Computed values

1. orthorhombic Al5 Co6 Ti1 in Cmmm: DFT (r2SCAN) density of states within about 0.4 eV of the Fermi level 0.591 states/eV per atom
2. hexagonal Mo1 Pt3 in P63/mmc: DFT-PBEsol density of states within about 0.4 eV of the Fermi level 0.811 states/eV per atom